1. ordered Cd0.5Hg0.5Se0.5Te0.5 [No. 156]: r2SCAN+rVV10 (remark: doubtful: it includes the strain energy of another functional's geometry) heat of formation -0.36 eV/atom
2. ZrNbCN [P3m1], (11-20) surface, 6.2 Å film: DFT-PBEsol WF 3.64 eV
3. ZnTiO3 (zinc metatitanate) [No. 12]: PW91 (remark: doubtful) hole effective mass (harmonic mean over directions) 0.817 m_0
4. C38-type manganese aluminum germanide(100) surface, 9.6 Å film: DFT (LDA) WF 4.56 eV
5. PtPdTe2Se2 [No. 6], 2D sheet, 1 layer: optB88-vdW heat of formation -0.13 eV/atom
6. BiSbSeTe2, 2D sheet: DFT (LDA) E_vac − E_VBM 5.26 eV
7. Pt2Si3 [No. 194], neutral Pt vacancy (V_Pt), 40-atom cell: DFT-PBE electronic density of states near the Fermi level (within about 0.4 eV) 0.281 states/eV per atom
8. ordered GeS0.5Se0.25Te0.25 [No. 6]: HSE06@PBE calculated energy gap 1.08 eV
9. ordered Hf0.5Zr0.5S2, 2D sheet: DFT-PBEsol E_vac − E_VBM 6.34 eV
10. ordered Mg0.2Zn0.8S0.8Se0.2 [No. 160], neutral S vacancy (V_S) (site 1 of 4), 30-atom cell: HSE06@PBE calculated widest band gap in the vicinity of the Fermi level 2.476 eV, calculated electronic gap between occupied and empty levels 2.476 eV
11. HfTi3 [P4/mmm]: DFT-PBE electronic density of states near the Fermi level (within about 0.2 eV) 1.794 states/eV per atom
12. ordered Hg0.4Zn0.6S0.8Se0.2 [No. 160]: DFT-PBEsol Hill-averaged shear modulus G_H 23.41 GPa, E_VRH 62.84 GPa, C11 94.58 GPa, C12 50.59 GPa, C13 46.29 GPa
13. ordered W0.25Mo0.75Te2 [No. 187]: DFT-PBE calculated widest band gap in the vicinity of the Fermi level 0.676 eV, calculated electronic gap between occupied and empty levels 0.676 eV
14. NaNbO2 [No. 194]: PBE0@PBE calculated smallest direct gap 3.019 eV
15. TiNbRu2 [P4/mmm], neutral Ti vacancy, 32-atom cell, from the pure elements: MACE-MPA-0 (machine-learned potential) energy of formation 2.48 eV
16. galena (PbS) [Fm-3m], (001) surface, 14.8 Å film: DFT (LDA) calculated energy gap 0.70 eV [lab value: bulk PbS (NaCl type, Fm-3m): band gap = 0.42 eV (300 K, direct)]